Computed values

## cadmium germanium phosphide chalcopyrite, temperature: 600, bands: hse06, carriers: electrons, doping: 19
r2SCAN's bands fitted to HSE06's (with spin-orbit coupling) results
Eg used (HSE06+SOC): 1.68 eV

## Al₂Te₂Se (space group Imm2)
r2SCAN's bands fitted to HSE06's (with spin-orbit coupling) results
Eg used (HSE06+SOC): 2.58 eV

## chalcopyrite silver aluminum telluride
r2SCAN's bands fitted to HSE06's (with spin-orbit coupling) results
Eg used (HSE06+SOC): 2.13 eV

## AgCuHgSiTe₄ (space group I4̄)
r2SCAN's bands fitted to HSE06's (with spin-orbit coupling) results
Eg used (HSE06+SOC): 0.90 eV

## PbCu₂O₂ (space group C2/c), temperature: 600, bands: hse06, carriers: holes, doping: 19
r2SCAN's bands fitted to HSE06's (with spin-orbit coupling) results
Eg used (HSE06+SOC): 1.57 eV

## ordered Ga₀.₅Al₀.₅Sb (space group R3m)
r2SCAN's bands fitted to HSE06's (with spin-orbit coupling) results
Eg used (HSE06+SOC): 0.76 eV

## CdInSbTe (space group R3m)
r2SCAN's bands fitted to HSE06's (with spin-orbit coupling) results
Eg used (HSE06+SOC): 0.54 eV

## MgIn₂N₂ (space group R3̄m)
r2SCAN's bands fitted to HSE06's (with spin-orbit coupling) results
Eg used (HSE06+SOC): 1.04 eV

## RbSn3As3 (space group Pnma)
r2SCAN's bands fitted to HSE06's (with spin-orbit coupling) results
Eg used (HSE06+SOC): 0.97 eV

## Zn5SeS4 (space group I-4m2)
r2SCAN's bands fitted to HSE06's (with spin-orbit coupling) results
Eg used (HSE06+SOC): 2.88 eV

## Mg₂AsN₃ (space group Cmc2₁)
r2SCAN's bands fitted to HSE06's (with spin-orbit coupling) results
Eg used (HSE06+SOC): 4.14 eV

## KGaSb₄ (space group Pnma)
r2SCAN's bands fitted to HSE06's (with spin-orbit coupling) results
Eg used (HSE06+SOC): 0.75 eV

## cesium silver bismuth chloride double perovskite
r2SCAN's bands fitted to HSE06's (with spin-orbit coupling) results
Eg used (HSE06+SOC): 2.36 eV

## wurtz-stannite Cu₂MgSiS₄
r2SCAN's bands fitted to HSE06's (with spin-orbit coupling) results
Eg used (HSE06+SOC): 3.08 eV

## chalcopyrite MgSnAs₂ (space group I4̄2d)
r2SCAN's bands fitted to HSE06's (with spin-orbit coupling) results
Eg used (HSE06+SOC): 1.20 eV

## ordered CuIn₀.₅Ga₀.₅Te₂ (space group I4̄)
r2SCAN's bands fitted to HSE06's (with spin-orbit coupling) results
Eg used (HSE06+SOC): 0.99 eV

## Ag2HgSiTe4 (space group I-4), temperature: 600, bands: hse06, carriers: holes, doping: 19
r2SCAN's bands fitted to HSE06's (with spin-orbit coupling) results
Eg used (HSE06+SOC): 0.93 eV

## ordered MgTe₀.₅Se₀.₅ (space group R3m)
r2SCAN's bands fitted to HSE06's (with spin-orbit coupling) results
Eg used (HSE06+SOC): 2.32 eV

## BaCu₂GeSe₄ (space group P3₁21)
r2SCAN's bands fitted to HSE06's (with spin-orbit coupling) results
Eg used (HSE06+SOC): 1.53 eV

## CuAl₅S₈ (space group F4̄3m)
r2SCAN's bands fitted to HSE06's (with spin-orbit coupling) results
Eg used (HSE06+SOC): 2.48 eV

## Tl₂HgSnSe₄ (space group I4̄2m)
r2SCAN's bands fitted to HSE06's (with spin-orbit coupling) results
Eg used (HSE06+SOC): 0.91 eV

## AgMg₂GaS₄ (space group I4̄2m)
r2SCAN's bands fitted to HSE06's (with spin-orbit coupling) results
Eg used (HSE06+SOC): 3.26 eV

## imiterite (Ag₂HgS₂)
r2SCAN's bands fitted to HSE06's (with spin-orbit coupling) results
Eg used (HSE06+SOC): 1.44 eV

## OsSbTe (space group P2₁/c)
r2SCAN's bands fitted to HSE06's (with spin-orbit coupling) results
Eg used (HSE06+SOC): 1.50 eV